Calculated properties

crystal; space group; case; functional; remark; substitution energy E_sub [eV]
ZrTiSn₂S₈; P2/m, monoclinic; Te-on-S substitution (TeS) (next to 2 Sn and 1 Zr), 1 out of 16; HSE06+D3(BJ); -; 1.1
AgS2; Fmmm; Cd substituting for Ag, 1 in 10; r²SCAN; doubtful: it includes the strain energy of another functional's geometry; -0.3
MoPt₂Si₃; Pmc2₁, orthorhombic; Ni-on-Pt substitution (NiPt) (10-fold site), 1 out of 8; PBEsol; -; 0.5
beta-MoGe2; I4/mmm; Al substituting for Ge, 1 in 18; HSE06; -; -0.5
γ-TaNO; -; Ge-on-Ta substitution (GeTa) (next to 3 N and 3 O), 1 out of 12; SevenNet-l3i5 (machine-learned potential); -; 4.4
A15 V₃Ir; -; Au-on-Ir substitution (Au_{Ir}), 1 out of 8; r²SCAN; -; 1.9
Zr₅Ir₃; P6₃/mcm, hexagonal; Ru-on-Ir substitution (RuIr), 1 out of 12; r²SCAN; -; 1.0
InAlAs2; P3m1; Si substituting for Al, 1 in 9; rMS-RPBEl; doubtful; 1.9
TiTaCo₂Al₄; P4mm, tetragonal; vanadium-on-Ta substitution, 1 out of 4; rev-vdW-DF2; doubtful: it includes the strain energy of another functional's geometry; 0.2
hexagonal YSi₂; -; Zn-on-Si substitution (ZnSi), 1 out of 16; OFR2; -; -0.8
RhAsS; Pca2₁, orthorhombic; Ir-on-Rh substitution (IrRh), 1 out of 8; HSE06; doubtful: it includes the strain energy of another functional's geometry; 0.2
CdSnP₂ chalcopyrite; -; Mo-on-Sn substitution (MoSn), 1 out of 8; LDA; doubtful: it includes the strain energy of another functional's geometry; 1.5
Cs₄FeO₃; P-1, triclinic; Au-on-Fe substitution (AuFe), 1 out of 4; MS-PBEl; doubtful: it includes the strain energy of another functional's geometry; 1.2
MgMnC₂O₆; R-3, rhombohedral; Cu-on-Mn substitution (CuMn), 1 out of 4; r2SCAN+rVV10; doubtful: the run may have ended in a false, metastable or unconverged electronic or spin state; 3.4
PtCuAl₆; Pmmm, orthorhombic; Zn-on-Al substitution (ZnAl) (site 1 of 3), 1 out of 24; PBEsol; doubtful; 0.3
chalcopyrite CuGaS₂; -; Bi-on-S substitution (BiS), 1 out of 16; PBEsol; doubtful; 2.7
AuCuZn₂; Pmmn, orthorhombic; Mn-on-Cu substitution (MnCu), 1 out of 8; r²SCAN; -; -0.1
Bi₂SSeCl₂; P3m1, trigonal; Sb-on-Bi substitution (SbBi) (next to 3 Cl and 3 Se), 1 out of 8; r2SCAN+D3(BJ); -; 0.5
Li₆S₂Se; C2/m, monoclinic; P-on-S substitution (PS), 1 out of 8; LDA; doubtful: it includes the strain energy of another functional's geometry; 3.8
BaSe₃; Cmcm, orthorhombic; I-on-Se substitution (ISe) (5-fold site), 1 out of 24; TM; doubtful: it includes the strain energy of another functional's geometry; -0.6
Sb₂Se₂Te; R-3m, rhombohedral; Ag-on-Sb substitution (AgSb), 1 out of 14; rVV10; doubtful; 0.8
Chevrel-phase SrMo₆Se₈; -; Te-on-Se substitution (TeSe) (3-fold site), 1 out of 16; r²SCAN; -; 1.1
Sc₂HfN₃; P-3m1, trigonal; P-on-N substitution (PN) (next to 3 Hf and 3 Sc), 1 out of 12; LDA; doubtful: it includes the strain energy of another functional's geometry; 4.2
Sc2Ni4GaGe3; P-4m2; In substituting for Ge (4-fold site), 1 in 12; r2SCAN-L; doubtful: it includes the strain energy of another functional's geometry; 0.9
CsKNa2Te2; C2/m; Pb substituting for Na, 1 in 8; HSE06; doubtful: it includes the strain energy of another functional's geometry; 2.0
Nb₃B₄; C2/m, monoclinic; C-on-B substitution (CB) (3-fold site), 1 out of 20; r2SCAN+SOC; doubtful: it includes the strain energy of another functional's geometry; 2.3
La₂Pd₃InSi₄; P-4m2, tetragonal; Cu-on-Pd substitution (CuPd) (5-fold site), 1 out of 12; PET-OMat-S (machine-learned potential); -; 1.1
BaCuSbSe₃; P-1, triclinic; Sn-on-Sb substitution (SnSb), 1 out of 6; HSE06; doubtful: it includes the strain energy of another functional's geometry; 0.1
MgCd₂Te₃; P3m1, trigonal; Sb-on-Te substitution (SbTe) (site 5 of 6), 1 out of 18; HSE06; doubtful: it includes the strain energy of another functional's geometry; 2.6
Sc₂Al₃N₅; Imm2, orthorhombic; C-on-N substitution (CN) (next to 4 Al), 1 out of 25; MACE-MPA-0 (machine-learned potential); -; 3.7
Sr₂AlNbO₆; Fm-3m, cubic; Rh-on-Al substitution (RhAl), 1 out of 4; HSE06; -; 5.7
AgNb₃O₈; Cm, monoclinic; As-on-O substitution (AsO) (site 7 of 8), 1 out of 24; PBEsol; -; 6.5